DFT results

Calculations on gaseous CH2SH (name: sulfanylmethyl radical) with ωB97M-V//ωB97X-D3(BJ) yield a C 2p contribution to the hole orbital after ionisation without geometry relaxation of 64 %, a S 3p contribution to the hole orbital after ionisation without geometry relaxation of 33 % and an RMS radius of the vertically ionized orbital of 1.5 Å.